Calculated properties

We ran optB88-vdW on a (001)-oriented surface of PtCu2 (space group I4_1/amd, no. 141) (film thickness 11.1 Å) and found that its density of states N(E) averaged over approximately EF ± 0.2 eV is 0.454 states/eV per atom.

We ran DFT (PBEsol) on La2AuGe (space group P4/mmm, no. 123) and found that its density of states N(E) averaged over approximately EF ± 0.2 eV is 0.752 states/eV per atom and its ⟨vF⟩ is 3.723 10⁵ m/s.

When a (010) film of GdSi (about 8 Å thick, with Ti for the outermost Gd) is calculated with HSE06 hybrid DFT, the density of states N(E) averaged over approximately EF ± 0.2 eV is 0.380 states/eV per atom, the degree of spin polarisation around EF is -13.30 % and the maximum local spin moment is 7.124 Bohr magnetons.

We ran DFT (PBEsol) on a (111)-oriented surface of body-centered cubic Na (film thickness 19.3 Å) (remark: doubtful) and found that its density of states N(E) averaged over approximately EF ± 0.2 eV is 0.574 states/eV per atom.

When a (10-10)-oriented surface of CoAgAl2 (space group P-3m1, no. 164) (film thickness 9.8 Å) is calculated with r2SCAN meta-GGA, the density of states N(E) averaged over approximately EF ± 0.2 eV is 0.457 states/eV per atom, the degree of spin polarisation around EF is -32.51 % and the maximum local spin moment is 1.604 Bohr magnetons.

We ran r2SCAN meta-GGA on a (110)-oriented surface of SrCaAuAl (space group Amm2, no. 38) (film thickness 9.4 Å) and found that its density of states N(E) averaged over approximately EF ± 0.2 eV is 0.753 states/eV per atom.

We ran r2SCAN meta-GGA on a (111)-oriented surface of fcc Ni (film thickness 18.0 Å) and found that its density of states N(E) averaged over approximately EF ± 0.2 eV is 1.168 states/eV per atom, its degree of spin polarisation around EF is -75.21 % and its maximum local spin moment is 0.786 Bohr magnetons.

When a (0001)-oriented surface of hcp Er (film thickness 8.6 Å) is calculated with r2SCAN meta-GGA (remark: doubtful), the density of states N(E) averaged over approximately EF ± 0.2 eV is 4.218 states/eV per atom, the degree of spin polarisation around EF is -80.90 % and the maximum local spin moment is 3.225 Bohr magnetons.

When a (010)-oriented surface of Zr6FeCo5 (space group Cmmm, no. 65) (film thickness 20.0 Å) is calculated with r²SCAN+rVV10, the density of states N(E) averaged over approximately EF ± 0.2 eV is 0.578 states/eV per atom, the degree of spin polarisation around EF is 24.19 % and the maximum local spin moment is 1.525 Bohr magnetons.

When a (100)-oriented film of PdAuSn6Sb2 (thickness ≈ 12 Å, indices referred to the ordered cell, Bi substituted for the outermost Sn) is calculated with BEEF-vdW, the density of states N(E) averaged over approximately EF ± 0.2 eV is 0.515 states/eV per atom.

When a (100)-oriented film of ZrNb2C2 (film thickness ~10 Å, plane indexed on the ordered lattice) is calculated with v2-sregTM, the density of states N(E) averaged over approximately EF ± 0.2 eV is 0.426 states/eV per atom.

We ran DFT (PBEsol) on the (10-10) surface of V2FePt6 (space group P-62m) (6.4 Å film) (remark: not the ground state; doubtful: the cells may be in different spin or electronic states, so their differences needn't come from the stated change) and found that its density of states N(E) averaged over approximately EF ± 0.2 eV is 0.977 states/eV per atom, its degree of spin polarisation around EF is -10.36 % and its maximum local spin moment is 3.163 Bohr magnetons.

We ran r2SCAN meta-GGA on a (110)-oriented surface of Mg3IrCu (space group Cmcm, no. 63) (film thickness 8.6 Å) (remark: doubtful) and found that its density of states N(E) averaged over approximately EF ± 0.2 eV is 0.354 states/eV per atom.

We ran r2SCAN meta-GGA on a (001)-oriented film of Zr3NbBi (thickness ≈ 11 Å, indices referred to the ordered cell, Sb substituted for the outermost Bi) and found that its density of states N(E) averaged over approximately EF ± 0.2 eV is 1.173 states/eV per atom.

When the (010) surface of VCr5 (space group Cmmm) (12.0 Å film) is calculated with DFT-LDA, the density of states N(E) averaged over approximately EF ± 0.2 eV is 0.810 states/eV per atom.

When the (100) surface of SrPdMnGe2 (space group I-4m2) (4.3 Å film) is calculated with LDA+SOC, the density of states N(E) averaged over approximately EF ± 0.2 eV is 0.676 states/eV per atom, the maximum local spin moment is 3.290 Bohr magnetons and the maximum absolute site-resolved orbital moment m_orb is 0.022 Bohr magnetons.

When the (10-10) surface of Co2Pd (space group P-62m) (3.9 Å film) is calculated with DFT (PBEsol), the density of states N(E) averaged over approximately EF ± 0.2 eV is 1.445 states/eV per atom, the degree of spin polarisation around EF is -73.18 % and the maximum local spin moment is 2.032 Bohr magnetons.

When a (101)-oriented surface of Ag4Cu (space group P4/nmm, no. 129) (film thickness 11.3 Å) is calculated with r2SCAN meta-GGA, the density of states N(E) averaged over approximately EF ± 0.2 eV is 0.263 states/eV per atom.

We ran HSE06 hybrid DFT on a (10-10)-oriented surface of Ca3ZnAl3Ge2 (space group P-62m, no. 189) (film thickness 18.1 Å) and found that its density of states N(E) averaged over approximately EF ± 0.2 eV is 0.268 states/eV per atom.

We ran BLYP on a (10-10)-oriented surface of Sc3NiAu2 (space group P-3m1, no. 164) (film thickness 12.1 Å) and found that its density of states N(E) averaged over approximately EF ± 0.2 eV is 0.809 states/eV per atom.

We ran HSE06 hybrid DFT on the (110) surface of ScZr4Ru5 (space group P4/mmm) (9.1 Å film) and found that its density of states N(E) averaged over approximately EF ± 0.2 eV is 0.619 states/eV per atom.

We ran DFT (PBEsol) on a (001)-oriented surface of ScNb2O6 (space group P2_1/c, no. 14) (film thickness 5.7 Å) and found that its density of states N(E) averaged over approximately EF ± 0.2 eV is 0.300 states/eV per atom.

When the (001) surface of YNi4P2 (space group P42/mnm) (7.1 Å film) is calculated with MVS, the density of states N(E) averaged over approximately EF ± 0.2 eV is 0.954 states/eV per atom.

When a (110) film of TiNbVIr (about 13 Å thick, with Ru for the outermost Ir) is calculated with HSE06 hybrid DFT, the density of states N(E) averaged over approximately EF ± 0.2 eV is 0.671 states/eV per atom.